Computed values

a free-standing (100) film of 6 cation layers cut from antipolar orthorhombic (Pbca) Hf0.5Zr0.5O2, indexed on a 10.0 × 5.2 × 5.1 Å cell, Hf and Zr in alternate planes, with 3 H2O taken up on each face per 27 Å² cell by r2SCAN+rVV10 (remark: the same calculation in HSE06 missed its lab check; some molecules are loosely bound and turn easily; sensitive to the arrangement of H; the k-mesh can miss a band edge) -> ionisation energy (from the bulk band edge, mean of both faces) 6.51 eV
a free-standing (011) film of 8 cation layers cut from non-polar orthorhombic (Pbcn) HfO2, indexed on a 4.9 × 5.7 × 5.2 Å cell, with 3 H2O taken up on each face per 38 Å² cell by r2SCAN+rVV10 (remark: not checked against measurements; sensitive to the arrangement of H; the k-mesh can miss a band edge) -> ionisation energy (mean of both faces) 6.59 eV, electron affinity (mean of both faces) 1.31 eV, calculated band gap (counting any surface states) 5.3 eV
substrate-free ZrO$_{2}$ film 12 cation layers thick, cut parallel to the (210) plane of the antipolar Pbca crystal, indexed on a 10.1 × 5.3 × 5.1 Å cell, bare by one-shot HSE06 on r2SCAN+rVV10 orbitals and geometries (remark: this method missed its lab check; the k-mesh can miss a band edge) -> ionisation energy (from the bulk band edge, mean of both faces) 7.01 eV